Q: What does HSE give for a Si–vacancy defect pair (Si_Hf–V_O) in ferroelectric orthorhombic HfO2 (charge -1, spin 1/2, on the O site with 3 Hf at a mean 2.10 Å, about C1 symmetry, nucleus: O with 3 Hf at 2.05 to 2.11 Å, 3.01 Å from the atom with the most spin) (remark: the electron may be partly the host's own)?
A: The principal ¹⁷O hyperfine value (smallest in size) is -9.21 MHz, the principal ¹⁷O hyperfine value (middle in size) is -9.28 MHz, the principal ¹⁷O hyperfine value (largest in size) is -13.7 MHz and the core-polarization part of the isotropic ¹⁷O hyperfine coupling is 0.83 MHz.

Task: estimate the HSE result for substitutional Ni on the Zr site (Ni_Zr) in monoclinic ZrO2 in No. 14 (charge +1, spin 1/2, about C1 symmetry, nucleus: O with 3 Zr at 2.05 to 2.19 Å, 2.83 Å from the atom with the most spin) (remark: a lower, rearranged state exists).
Answer: principal ¹⁷O hyperfine value (smallest in size) -0.64 MHz, principal ¹⁷O hyperfine value (middle in size) -0.88 MHz, principal ¹⁷O hyperfine value (largest in size) -15.6 MHz and core-polarization part of the isotropic ¹⁷O hyperfine coupling 4.01 MHz

Task: estimate the HSE result for Mn on Hf's site in HfZrO4 in Pc (polar orthorhombic phase, Hf and Zr in alternate (001) planes, charge -2, spin 5/2, about C1 symmetry, nucleus: O with 2 Zr at 2.11 to 2.19 Å, 1 Mn at 2.17 Å and 1 Hf at 2.18 Å, 2.17 Å from the atom with the most spin).
Answer: principal ¹⁷O hyperfine value (smallest in size) -5.09 MHz, principal ¹⁷O hyperfine value (middle in size) -5.24 MHz, principal ¹⁷O hyperfine value (largest in size) -8.15 MHz and core-polarization part of the isotropic ¹⁷O hyperfine coupling 0.45 MHz

Task: estimate the HSE result for Co on Hf's site in HfSiO4 in I41/amd (charge -2, spin 3/2, about Cs symmetry, nucleus: O with 1 Si at 1.61 Å, 1 Co at 2.15 Å and 1 Hf at 2.16 Å, 2.15 Å from the atom with the most spin, mean of 2 alike).
Answer: principal ¹⁷O hyperfine value (smallest in size) -10.7 MHz, principal ¹⁷O hyperfine value (middle in size) -11.1 MHz, principal ¹⁷O hyperfine value (largest in size) -16.4 MHz and core-polarization part of the isotropic ¹⁷O hyperfine coupling 0.75 MHz